Simulation summary

[HSE12] BaGaSi in P-6m2, on the lattice of BaCuSi: electronic DOS in a window of about ±0.2 eV centered on the Fermi energy = 0.320 states/eV per atom, average vF = 6.478 10⁵ m/s
[HSE] Mn2Ge in P63/mmc, (0001) biaxial strain, ε∥ = +1%, ε⊥ = 0: electronic DOS in a window of about ±0.2 eV centered on the Fermi energy = 0.609 states/eV per atom, spin polarization P close to the Fermi level = -49.20 %, highest spin magnetic moment among all atomic sites = 4.287 Bohr magnetons
[SCAN] Cd5Au in P-62m, at the lattice parameters of AuAg5: electronic DOS in a window of about ±0.2 eV centered on the Fermi energy = 0.232 states/eV per atom
[GGA-PBEsol] RuNiMo in P-6m2, at the lattice parameters of MoNiCu: electronic DOS in a window of about ±0.2 eV centered on the Fermi energy = 1.442 states/eV per atom, average vF = 3.007 10⁵ m/s, highest spin magnetic moment among all atomic sites = 0.000 Bohr magnetons
[DFT-LDA] SnAg in P21/m: electronic DOS in a window of about ±0.2 eV centered on the Fermi energy = 0.364 states/eV per atom, average vF = 9.467 10⁵ m/s
[MS-PBEl] Sn2Pd2CuAg3 in Amm2: electronic DOS in a window of about ±0.2 eV centered on the Fermi energy = 0.347 states/eV per atom
[r2SCAN+SOC] AlZn6Ta in P4/mmm: electronic DOS in a window of about ±0.2 eV centered on the Fermi energy = 0.351 states/eV per atom
[r²SCAN] 1T-TiSe2 in P-3m1, +2.4% [11-20] uniaxial strain: electronic DOS in a window of about ±0.2 eV centered on the Fermi energy = 0.224 states/eV per atom, average vF = 3.023 10⁵ m/s
[WC] Ti2TaHfN2 in Pm: electronic DOS in a window of about ±0.2 eV centered on the Fermi energy = 0.473 states/eV per atom
[HSE] AgPt7 in Fm-3m (remark: doubtful): electronic DOS in a window of about ±0.2 eV centered on the Fermi energy = 0.836 states/eV per atom
[AM05] ZnInYLa in F-43m: electronic DOS in a window of about ±0.2 eV centered on the Fermi energy = 0.873 states/eV per atom, average vF = 2.629 10⁵ m/s
[GGA-PBEsol] Y3Rh2Ag in P4/mmm, +1.5% biaxial strain in the (001) plane, other dimensions held (remark: doubtful): electronic DOS in a window of about ±0.2 eV centered on the Fermi energy = 0.738 states/eV per atom, ΔE vs. the undeformed cell = 6.292 meV atom⁻¹